reaction MoCpN(CO)* → MoN(CO)* + (Cp)* on Mo(110) | harmonic transition-state theory on optB88-vdW//rev-vdW-DF2 (remark: the same calculation in rev-vdW-DF2 missed its lab check on barriers; only an estimate, as no saddle converged) | log₁₀ of the forward rate constant k_f (s⁻¹) at 200 °C -3.2 | log₁₀ of the forward rate constant k_f (s⁻¹) at 300 °C -0.5 | log₁₀ of the forward rate constant k_f (s⁻¹) at 400 °C 1.5 | lg(k_rev/s⁻¹) at 300 °C, site-normalised, unit coverages 3.1
the reaction RuCl4* + B* → RuCl3* + BCl* on Ru(0001) | harmonic transition-state theory on RPBE//rev-vdW-DF2 (remark: the saddle is only one stage's, and another may be higher; DFT didn't follow the whole path) | log10 of the forward rate constant in site⁻¹ s⁻¹ at 200 °C and unit coverages 6.1 | log10 of the forward rate constant in site⁻¹ s⁻¹ at 300 °C and unit coverages 7.2 | log10 of the forward rate constant in site⁻¹ s⁻¹ at 400 °C and unit coverages 8.0 | lg(k_rev/s⁻¹) at 300 °C, site-normalised, unit coverages 4.3